Computed values

Sc3In3Al2N8 in P3m1, neutral Sc-on-Al antisite (site 1 of 2), 32-atom cell, from the pure elements | DFT-PBEsol | formation energy -0.58 eV
LaRhCuZn in R3m, neutral Rh-on-La antisite, 32-atom cell, from the pure elements | DFT-HSE06 (remark: doubtful: it includes the strain energy of another functional's geometry) | formation energy 3.11 eV
CaCu<sub>2</sub>Al in P6<sub>3</sub>/mmc, neutral Ca<sub>Al</sub>, 32-atom cell, chemical potentials of the pure elements | DFT-r2SCAN (remark: doubtful) | formation energy 2.34 eV
Ca<sub>3</sub>Au<sub>4</sub>Zn<sub>2</sub>In<sub>2</sub> in P-3m1, neutral In<sub>Au</sub> (8-fold site), 33-atom cell, chemical potentials of the pure elements | DFT-HSE06 (remark: doubtful: it includes the strain energy of another functional's geometry) | formation energy 0.98 eV
Fe<sub>5</sub>Al<sub>2</sub> in R-3m, neutral V<sub>Al</sub>, 28-atom supercell, Fe-rich conditions | DFT-HSE06 (remark: doubtful: it includes the strain energy of another functional's geometry) | formation energy 1.49 eV
Sr<sub>2</sub>Ir<sub>4</sub>ZnSn<sub>3</sub> in P-4m2, neutral V<sub>Sr</sub>, 30-atom cell, chemical potentials of the pure elements | AM05 (remark: doubtful: it includes the strain energy of another functional's geometry) | formation energy 3.72 eV
Sn<sub>5</sub>Ge<sub>9</sub> in Cm, neutral V<sub>Sn</sub> (site 2 of 5), 42-atom supercell, Ge-rich conditions | DFT-r2SCAN | formation energy 2.79 eV
ordered Hf<sub>0.5</sub>Ti<sub>1.5</sub>C in P-3m1, neutral V<sub>C</sub> (next to 6 Ti), 36-atom cell, chemical potentials of the pure elements | r2SCAN+SOC (remark: doubtful: it includes the strain energy of another functional's geometry) | formation energy 2.98 eV
ZrCo4Au in F-43m, neutral Zr vacancy, 24-atom cell, from the pure elements | WC (remark: doubtful: it includes the strain energy of another functional's geometry) | formation energy 5.35 eV
FeCoAs<sub>4</sub> in P2/m, neutral V<sub>As</sub> (next to 1 As, 2 Co and 1 Fe), 24-atom cell, chemical potentials of the pure elements | TM (remark: doubtful: it includes the strain energy of another functional's geometry) | formation energy 3.08 eV
BaFe2C2 in I4/mmm, neutral Fe vacancy, 25-atom cell, from the pure elements | MACE-MPA-0 (machine-learned potential) | formation energy 2.25 eV
Pd<sub>6</sub>Ge<sub>2</sub>S in P31m, neutral V<sub>Ge</sub>, 27-atom cell, chemical potentials of the pure elements | r2SCAN+SOC | formation energy 1.41 eV